Calculated properties

monoclinic Sr2ThLi2Te5 (C2/m, monoclinic) by r²SCAN (remark: without LO-TO splitting) => highest phonon wavenumber at q = 0 (without LO–TO splitting) 343 1/cm
rhombohedral MgBr2 (R-3m, rhombohedral) by rev-vdW-DF2 (remark: without LO-TO splitting) => highest phonon wavenumber at q = 0 (without LO–TO splitting) 297 1/cm
monoclinic In2PAs (P21/m, monoclinic) by GGA-PBEsol (remark: without LO-TO splitting) => highest phonon wavenumber at q = 0 (without LO–TO splitting) 357 1/cm
tetragonal LaTi2SnC (P4/mmm, tetragonal) by PET-OMat-S (machine-learned potential) (remark: without LO-TO splitting) => highest phonon wavenumber at q = 0 (without LO–TO splitting) 492 1/cm